Calculated properties

gallium(III) arsenide [#216], Li_i at the As core of the Lomer edge dislocation, Burgers vector 1/2⟨110⟩, line along ⟨110⟩, glide plane (001), core structure: 5/7 ring, one defect per 16.0 Å of line by r2SCAN (remark: the crystal between the cell's cores is strongly sheared) → d<sub>min</sub>(Li–X) in bulk, X = any neighboring atom, charge state +1 2.50 Å, q_Löwdin(Li), bulk, defect charge +1 0.76 e
GaP [F-43m], interstitial Li at the Ga core of the 30° Shockley partial, Burgers vector 1/6⟨112⟩, line along ⟨110⟩, glide plane (111), core structure: glide set, with its core atoms paired along the line, one defect per 15.4 Å of line by r2SCAN → shortest interatomic distance to Li at the core in charge state +1 2.70 Å, Löwdin charge on Li at the dislocation core in charge state +1 0.78 e, distance r from the core center, most stable site, charge state +1 1.0 Å, excess Voronoi cell volume in the defect-free core at its preferred segregation site (charge state +1) 3.1 %
silicon [#227], lithium interstitial at the Lomer edge dislocation, Burgers vector 1/2⟨110⟩, line along ⟨110⟩, glide plane (001), core structure: 5/7 ring, one defect per 15.4 Å of line by r2SCAN (remark: the crystal between the cell's cores is strongly sheared) → d<sub>min</sub>(Li–X) in bulk, X = any neighboring atom, charge state +1 2.44 Å, q_Löwdin(Li), bulk, defect charge +1 0.75 e